Ge2NbF9 (P-3c1), (10-10) surface by r²SCAN+rVV10 → surface energy per unit area 0.10 J m-2
beryllium fluoride (#12) by DFT-HSE06 → theoretical smallest direct gap 10.36 eV
LuAg$_3$Sc$_2$S$_6$ (#157) by DFT-HSE06 → theoretical band gap 2.61 eV
HfTe$_4$ (#125) by DFT-HSE06 → theoretical band gap 0.10 eV
In$_4$As$_3$P (#25) by r²SCAN+rVV10 → magnetic moment per atom 0.00 μB/atom
Cs$_2$Sc$_2$Ti$_3$O$_{10}$ (#15) by r²SCAN+U+rVV10 → magnetic moment per atom 0.00 μB/atom
LiSr$_5$Ag$_5$Mn(AsO$_4$)$_6$ (#1) by DFT-r2SCAN (remark: the magnetic order is undecided) → maximum on-site magnetic moment 4.19 μB, volume magnetization μ$_{0M}$ 0.10 T, magnetic energy difference ΔE = E$_{other}$ − E$_{FM}$ (lowest-energy other order) 0.0 meV per magnetic atom
Cs$_2$PdTe$_2$ (#71), H interstitial defect by the study of a defect (r²SCAN+rVV10, against HSE06's band edges, with one trapped carrier's self-interaction removed) → E$_f$(defect) at E$_F$ = (E$_V$ + E$_C$)/2 for the most favorable chemical potentials 1.60 eV